wurtzite aluminum nitride, K-on-Al substitution (K(Al)), charge +1, spin 3/2, about C3v symmetry, nucleus: Al with 4 N at 1.86 to 1.89 Å, 1.89 Å from the atom with the most spin, mean of 6 alike
functional: HSE06 hybrid DFT
remark: a state with opposed spins is lower; the ground state is unsure; the isotropic part lacks core polarization
smallest-magnitude principal component of A(²⁷Al): -8.87 MHz
²⁷Al principal hyperfine constant A_ii (middle in magnitude): -9.56 MHz
largest-magnitude principal value of the ²⁷Al hyperfine tensor: -9.74 MHz

amorphous GaZnO_x (Ga/Zn = 1/1), O atom (bonded to 2 Ga and 2 Zn at 1.88 to 2.16 Å), sample 3, generated by quenching, no defect introduced
functional: r²SCAN with semicore states
remark: such values missed their lab check; a learned potential made the glass
nuclear quadrupole coupling constant C_Q of ¹⁷O: 2.03 MHz

amorphous In-Ga-Zn oxide (In:Ga:Zn = 2:1:2), Zn atom (bonded to 4 O; 2.43 Å from the defect) at interstitial H (charge -1; as a hydroxyl; nearest metals Zn at 2.4 Å, In at 2.5 Å, Zn at 2.7 Å, In at 2.9 Å and In at 3.0 Å)
functional: r2SCAN meta-GGA
remark: such values missed their lab check; a learned potential made the glass; it may ionize in a larger cell; metals trap two of the electrons, and in HSE06 such forms are almost never as stable as charge +1
⁶⁷Zn NQCC (C_Q): -27.0 MHz
electric field gradient asymmetry parameter: 0.59

a-InGaZnO₄ obtained at a quenching rate of 270 K ps⁻¹, In atom (neighbours O at 2.07, 2.08, 2.10, 2.20 and 2.26 Å; nearest metal Zn at 2.91 Å; 4.96 Å from the defect) at an O vacancy holding one H (charge 0; as H on metal; the missing O was bonded to 1 In and 3 Zn; nearest metals Zn at 1.9 Å, Zn at 2.1 Å, Zn at 2.3 Å, In at 2.5 Å and Ga at 3.7 Å)
functional: HSE06 on r²SCAN geometries
remark: not checked against measurements; a learned potential made the glass; the structure isn't a minimum in HSE06; this method's Ga and In couplings were 30 to 70% too small in two measured radicals; the isotropic part lacks core polarization; this form is never the stable one in HSE06
¹¹⁵In isotropic hyperfine coupling constant: 97.0 MHz
¹¹⁵In HFCC (smallest-magnitude principal component): 90.0 MHz
principal value of A(¹¹⁵In) with the second-largest magnitude: 91.0 MHz
A_max(¹¹⁵In) (hyperfine principal value of largest magnitude): 111 MHz

interstitially incorporated Li in amorphous Ni₅₀Zr₅₀, optimized from starting points in the largest free-volume pockets, avg. over sites
functional: PBEsol on r²SCAN geometries
remark: not checked against measurements; a learned potential made the glass; some hops end in hardly any well
E_sol at the saddle point of the easiest hop, referenced to bulk Li: 1.50 eV

calcium disilicide [R3̄m], Cl interstitial defect complexed with a missing Ca atom (Clᵢ–v(Ca))
functional: r2SCAN meta-GGA
Ω_rel (supercell size: 192 sites): 8.8 Å3
shortest defect–Si distance: 2.18 angstrom
offset of the Cl atom from the centre of the vacant lattice site: 1.60 angstrom
Bader charge of the Cl defect atom: -0.87 e

hydroxylated m-HfO₂(1̄11), 2.3 terminal OH nm⁻² and 2.3 bridging OH nm⁻², ordered monolayer of the silanetriol C8H20O3Si (O-H* + R-Si(OH)3 → O-Si(OH)2R* + H2O, R = octyl), 2.29 molecules/nm², 1 per cell
functional: rev-vdW-DF2
remark: this kind of calculation missed its lab check; such tilts were far too large; the silanes aren't cross-linked; protons moved, so the layer isn't quite the equation's product; includes a rearrangement of the surface
tilt angle of the tails relative to the surface normal: 69 degrees

O vacancy near the interface of amorphous HfO₂ on monolayer WSe₂, at a depth of 3.2 Å in amorphous HfO₂ from interface 1, 3-fold coordinated by Hf
functional: HSE06+D3(BJ)
remark: one site in one model; the defect moves or rebonds away from this site
net spin magnetic moment in charge state +1: 1 μ_B
minimum Hf–Hf distance across the vacancy (q = +1): 3.49 angstrom
maximum Hirshfeld spin moment on a single atom (Hf), charge state +1: 0.35 μ_B